DFT results

We ran DFT-PBEsol on a (010)-oriented barium acetylide surface (C2/c) (slab thickness = 7.1 Å) (remark: doubtful: the cells may differ in a second way, such as a distortion that only some of them made, so their differences needn't come from the stated change) and found that its surface formation energy is 0.67 J/m^2. When a (010) slab of NiCu4Al2 intermetallic (Cm) (slab thickness = 8.9 Å) is calculated with SevenNet-0 (machine-learned potential), the surface formation energy is 1.51 J/m^2. We ran PET-MAD-S 1.6 (machine-learned potential) on a (010) slab of titanium vanadium silicide (Ti2VSi3) (Amm2) (slab thickness = 3.7 Å) and found that its surface formation energy is 2.33 J/m^2. When the (010) surface of Cd6SSe5 (Cmmm) (16.8 Å film) is calculated with DFT (LDA) (remark: doubtful: it includes the strain energy of another functional's geometry), the surface formation energy is 0.40 J/m^2. We ran DFT (r2SCAN) on a (100) slab of MoCo3Ni4 intermetallic (I4/mmm) (slab thickness = 3.5 Å) and found that its surface formation energy is 2.53 J/m^2. When a (11-20) slab of MgLaPd4In2 intermetallic (R-3m) (slab thickness = 11.3 Å) is calculated with hybrid DFT (HSE06) (remark: doubtful: it includes the strain energy of another functional's geometry), the surface formation energy is 1.04 J/m^2. We ran HISS+SOC on a (11-20) slab of LaIrAl2 intermetallic (R3m) (slab thickness = 8.7 Å) (remark: doubtful: it includes the strain energy of another functional's geometry) and found that its surface formation energy is 1.38 J/m^2. We ran hybrid DFT (HSE06) on a (110) slab of InGa4Al intermetallic (C2/m) (slab thickness = 11.8 Å) (remark: doubtful: it includes the strain energy of another functional's geometry) and found that its surface formation energy is 0.51 J/m^2. We ran HISS on a (100) slab of gold indium antimonide (Au3In4Sb2) (Immm) (slab thickness = 9.3 Å) (remark: doubtful: it includes the strain energy of another functional's geometry) and found that its surface formation energy is 0.50 J/m^2. When a (100) slab of Au8In intermetallic (C2/m) (slab thickness = 4.3 Å) is calculated with DFT-PBEsol, the surface formation energy is 1.18 J/m^2. We ran hybrid DFT (HSE06) on a (110)-oriented Ti3GeC surface (Cmcm) (slab thickness = 12.1 Å) (remark: doubtful: it includes the strain energy of another functional's geometry) and found that its surface formation energy is 2.67 J/m^2. We ran PET-OMAD-S (machine-learned potential) on the (110) surface of Sr5Ca2 (C2/m) (10.6 Å film) and found that its surface formation energy is 0.41 J/m^2. When a (11-20)-oriented Y2SiSe surface (R-3m) (slab thickness = 8.1 Å) is calculated with DFT (r2SCAN), the surface formation energy is 1.30 J/m^2. We ran EAM (force field) on a (110) slab of TiTaMo2 intermetallic (P4mm) (slab thickness = 4.4 Å) and found that its surface formation energy is 1.91 J/m^2. When the (110) surface of LaScPd2 (P4/mmm) (4.8 Å film) is calculated with DFT (r2SCAN), the surface formation energy is 0.87 J/m^2. We ran EAM (force field) on a (110) slab of Co4Ni3 intermetallic (Immm) (slab thickness = 6.0 Å) and found that its surface formation energy is 2.82 J/m^2. When a (010) slab of gold antimonide (Au3Sb2) (Pbam) (slab thickness = 12.6 Å) is calculated with DFT (r2SCAN), the surface formation energy is 0.45 J/m^2. When a (100) slab of Mg5In2Ga intermetallic (I4/mmm) (slab thickness = 11.1 Å) is calculated with optB88-vdW (remark: doubtful: it includes the strain energy of another functional's geometry), the surface formation energy is 0.70 J/m^2. When a (110) slab of Hf2Au3Cu intermetallic (P4mm) (slab thickness = 7.4 Å) is calculated with DFT (r2SCAN), the surface formation energy is 1.30 J/m^2. When the (11-20) surface of Ti2CSb (R-3m) (9.6 Å film) is calculated with DFT-PBEsol, the surface formation energy is 1.89 J/m^2. We ran hybrid DFT (HSE06) on a (010) slab of lanthanum platinum silicide (La2PtSi2) (C2/m) (slab thickness = 4.3 Å) (remark: doubtful: it includes the strain energy of another functional's geometry) and found that its surface formation energy is 1.23 J/m^2. When the (11-20) surface of LaCrAs2 (R-3m) (8.0 Å film) is calculated with r2SCAN+rVV10, the surface formation energy is 1.30 J/m^2. We ran rVV10 on a (100) slab of barium copper oxide (Ba2Cu2O3) (C2/m) (slab thickness = 12.9 Å) (remark: doubtful: it includes the strain energy of another functional's geometry) and found that its surface formation energy is 0.66 J/m^2. When a (100) slab of zirconium aluminum silicide (ZrAl2Si) (I4/mmm) (slab thickness = 5.7 Å) is calculated with DFT-PBEsol, the surface formation energy is 1.84 J/m^2. When the (101) surface of YB2C2 (I4/mcm) (12.7 Å film) is calculated with PET-OMAD-S (machine-learned potential), the surface formation energy is 1.85 J/m^2. We ran DFT-PBEsol on a (010) slab of iron germanide (Fe9Ge) (C2/m) (slab thickness = 4.0 Å) and found that its surface formation energy is 2.58 J/m^2. We ran DFT-PBEsol on a (110) slab of TiRhCu intermetallic (I4mm) (slab thickness = 6.7 Å) and found that its surface formation energy is 2.00 J/m^2. When a (010) slab of francium rubidium oxide (FrRbO4) (C2/m) (slab thickness = 4.3 Å) is calculated with r2SCAN+D3(BJ)-ATM, the surface formation energy is 0.31 J/m^2. We ran EAM (force field) on the (11-20) surface of Zr2Pd3NiAl2 (P3m1) (4.2 Å film) and found that its surface formation energy is 1.28 J/m^2. We ran DFT-PBEsol on the (101) surface of Ti3Ru2 (P4/mmm) (6.0 Å film) and found that its surface formation energy is 2.87 J/m^2. When a (11-20)-oriented Mg4SeTe3 surface (R3m) (slab thickness = 4.5 Å) is calculated with DFT-PBEsol, the surface formation energy is 0.33 J/m^2. We ran HSE12s on a (11-20) slab of BaMgPdAl intermetallic (R3m) (slab thickness = 4.5 Å) (remark: doubtful: it includes the strain energy of another functional's geometry) and found that its surface formation energy is 0.72 J/m^2.